an N vacancy near the interface of h-BN on monolayer WSe2, 5.1 Å into the h-BN from interface 1, at a site bonded to 3 B
functional: HISS
remark: one site in one model; shallow levels aren't counted; includes a wider rearrangement of the stack
thermodynamically stable charge state over the entire 1L-WSe2 band gap: 1 e

O vacancy near the interface of amorphous Al2O3 on one-layer WSe2, interface 1, depth 3.2 Å into a-Al2O3, 4 aluminum neighbors
functional: HSE06+D3(BJ)
remark: one site in one model; shallow levels aren't counted; includes a wider rearrangement of the stack; the defect moves or rebonds away from this site; a lower structure may be missing
thermodynamically stable charge state over the entire 1L-WSe2 band gap: 2 e